Simulation summary

formula	symmetry	case	theory	result
β-silicon nitride	P63/m, no. 176	point defect Ta_{i}, charge +1, spin 1, about S6 symmetry	DD-PBE0 on HSE06 geometries	net spin on all the N atoms 0.37 electrons; net spin on all the Si atoms 0.15 electrons; net spin on all the Ta atoms 1.48 electrons
sinoite (disilicon dinitride oxide)	-	point defect Sb_{Si}, charge 0, spin 1/2, about C1 symmetry	PBEsol on HSE06 geometries	net spin on all the N atoms 0.37 electrons; net spin on all the O atoms 0.24 electrons; net spin on all the Sb atoms 0.35 electrons; net spin on all the Si atoms 0.04 electrons